compound	symmetry	case	functional	remark	result
NpO2	Fm-3m	Y substituting for Np, 1 in 8	DFT (r2SCAN)	-	total magnetization of the cell 20 Bohr magnetons; maximum site-projected spin moment 2.580 Bohr magnetons
palladium tin selenide (PdSnSe₃)	C2/m, No. 12	point defect Ga_Pd, 1 in 6	DFT (LDA)	doubtful	total magnetization of the cell 0.000 Bohr magnetons; maximum site-projected spin moment 0.000 Bohr magnetons
barium hafnium sulfide (Ba₄Hf₃S₁₀)	I4/mmm, No. 139	point defect Bi_Hf (site 2 of 2), 1 in 6	DFT (r2SCAN)	doubtful: the moment doesn't fit the electron count, so bands are partly filled on this k-mesh	total magnetization of the cell 0.723 Bohr magnetons; maximum site-projected spin moment 0.059 Bohr magnetons
barium copper oxide (BaCu₂O₂)	I4₁/amd, No. 141	point defect Zn_Cu, 1 in 12	r2SCAN+D4	doubtful: the moment doesn't fit the electron count, so bands are partly filled on this k-mesh	total magnetization of the cell 0.779 Bohr magnetons; maximum site-projected spin moment 0.087 Bohr magnetons
sodium gallium bromide (NaGaBr₄)	Pnma, No. 62	point defect Se_Br (site 1 of 3), 1 in 16	DFT-PBEsol	-	total magnetization of the cell 1 Bohr magnetons; maximum site-projected spin moment 0.515 Bohr magnetons
Cd₂HgS₂Se	Imm2, No. 44	point defect P_Se, 1 in 5	r2SCAN-L	doubtful: the moment doesn't fit the electron count, so bands are partly filled on this k-mesh	total magnetization of the cell 0.852 Bohr magnetons; maximum site-projected spin moment 0.126 Bohr magnetons
sodium lanthanum bismuth telluride (Na₂LaBiTe₄)	P2/m, No. 10	neutral point defect Biᵢ, 32-atom cell	r2SCAN+D4	-	total magnetization of the cell 1 Bohr magnetons; maximum site-projected spin moment 0.265 Bohr magnetons
magnesium ruthenium hydride (Mg₂RuH₄)	Cmcm, No. 63	point defect Mn_Ru, 1 in 8	DFT (r2SCAN)	-	total magnetization of the cell 1 Bohr magnetons; maximum site-projected spin moment 0.851 Bohr magnetons
calcium lanthanum silver fluoride (Ca₂LaAgF₈)	I4/mmm, No. 139	neutral point defect Ag_Ca, 24-atom cell	mBJ	-	total magnetization of the cell 1 Bohr magnetons; maximum site-projected spin moment 0.313 Bohr magnetons
barium strontium chromium fluoride (BaSr₂CrF₈)	P-1, No. 2	neutral point defect Ba_Sr, 36-atom cell	DFT-PBEsol	-	total magnetization of the cell 12 Bohr magnetons; maximum site-projected spin moment 3.175 Bohr magnetons
cadmium tin oxide (Cd₆SnO₈)	Fm-3m, No. 225	neutral point defect Oᵢ, 30-atom cell	DFT-PBEsol	doubtful	total magnetization of the cell 0.111 Bohr magnetons; maximum site-projected spin moment 0.033 Bohr magnetons
zinc telluride (ZnTe)	P6₄22, No. 181	point defect Nb_Zn, 1 in 12	vdW-DF-cx	-	total magnetization of the cell 3.001 Bohr magnetons; maximum site-projected spin moment 2.019 Bohr magnetons
rhombohedral Sb2Te3	R-3m	Re substituting for Sb, 1 in 14	TM	-	total magnetization of the cell 1.927 Bohr magnetons; maximum site-projected spin moment 1.105 Bohr magnetons
magnesium cadmium mercury sulfide (Mg₃Cd₂HgS₆)	P3m1, No. 156	point defect Li_Hg, 1 in 4	M06-SX	doubtful	total magnetization of the cell 0.000 Bohr magnetons; maximum site-projected spin moment 0.000 Bohr magnetons
Sc5In2GaN8	Cm	neutral In vacancy (site 2 of 2), 32-atom cell	DFT-PBEsol	doubtful: the moment doesn't fit the electron count, so bands are partly filled on this k-mesh	total magnetization of the cell 0.551 Bohr magnetons; maximum site-projected spin moment 0.095 Bohr magnetons
ilmenite-type ZnTiO3	R-3	Hf substituting for Zn, 12.5% Hf	MS1	-	total magnetization of the cell 2 Bohr magnetons; maximum site-projected spin moment 0.329 Bohr magnetons
manganese zinc oxide (MnZn₂O₃)	Cc, No. 9	neutral point defect V_Zn (site 2 of 2), 36-atom cell	DFT (r2SCAN)	-	total magnetization of the cell 2 Bohr magnetons; maximum site-projected spin moment 4.139 Bohr magnetons
yttrium vanadium oxide (YVO₄)	I4₁/amd, No. 141	point defect Lu_V, 1 in 6	DFT (r2SCAN)	-	total magnetization of the cell 2 Bohr magnetons; maximum site-projected spin moment 0.436 Bohr magnetons
Mo₂SSe₃	Pmm2, No. 25	neutral point defect V_Mo (site 4 of 4), 48-atom cell	r2SCAN+rVV10	doubtful	total magnetization of the cell 4 Bohr magnetons
tin platinum oxide (SnPt₂O₆)	-	neutral point defect V_Pt in a sheet, 27-atom cell	DFT (r2SCAN)	doubtful	total magnetization of the cell 0.000 Bohr magnetons
Co₃TeO₆	R3, No. 146	point defect Sr_Co (site 3 of 3), 1 in 12	HSE12s	not the ground state	total magnetization of the cell 33 Bohr magnetons; maximum site-projected spin moment 2.743 Bohr magnetons
indium gallium aluminum oxide (InGaAl₂O₆)	R3m, No. 160	point defect Pb_In, 1 in 4	DFT-PBEsol	doubtful	total magnetization of the cell 0.125 Bohr magnetons; maximum site-projected spin moment 0.025 Bohr magnetons
NiTeO2	P1	neutral O vacancy (site 7 of 8), 32-atom cell	DFT (r2SCAN)	-	total magnetization of the cell 0.000 Bohr magnetons; maximum site-projected spin moment 1.411 Bohr magnetons
francium rubidium silver antimonide (FrRb₂Ag₃Sb₂)	R-3m, No. 166	neutral point defect V_Fr, 32-atom cell	revPBE0	doubtful	total magnetization of the cell 1 Bohr magnetons
Gd₂Nb₂PO₇	P1, No. 1	far pair	DFT (r2SCAN)	-	total magnetization of the cell 28 Bohr magnetons; maximum site-projected spin moment 6.753 Bohr magnetons
magnesium vanadium oxide (Mg₃V₂O₈)	Cmce, No. 64	point defect Ti_Mg (site 2 of 2), 1 in 6	LDA+U	-	total magnetization of the cell 2 Bohr magnetons; maximum site-projected spin moment 0.913 Bohr magnetons
calcium lanthanum niobium oxide (Ca₂LaNbO₆)	Pc, No. 7	point defect Mo_Nb, 1 in 4	DFT (r2SCAN)	-	total magnetization of the cell 1 Bohr magnetons
Mn₂SCl₂	C2/m, No. 12	neutral point defect Cl_S, 30-atom cell	hybrid DFT (HSE06)	doubtful	total magnetization of the cell 0.000 Bohr magnetons; maximum site-projected spin moment 4.477 Bohr magnetons
cubic Y2O3	Ia-3	V substituting for Y (site 1 of 2), 1 in 16	LAK	-	total magnetization of the cell 2 Bohr magnetons; maximum site-projected spin moment 1.871 Bohr magnetons
Ta-Nb-Co compound Ta₃NbCo₁₂	P-6m2, No. 187	neutral point defect Co_Ta (site 2 of 2), 48-atom cell	DFT-PBEsol	doubtful	total magnetization of the cell 3.787 Bohr magnetons
aluminum nitride (AlN)	F-43m, No. 216	point defect Hf_Al, 3.7% Hf	hybrid DFT (HSE06)	doubtful	total magnetization of the cell 0.250 Bohr magnetons; maximum site-projected spin moment 0.052 Bohr magnetons
tin silicide (Sn₂Si₅)	C2/m, No. 12	point defect P_Si (site 2 of 5), 1 in 30	DFT-PBEsol	doubtful	total magnetization of the cell 0.239 Bohr magnetons; maximum site-projected spin moment 0.019 Bohr magnetons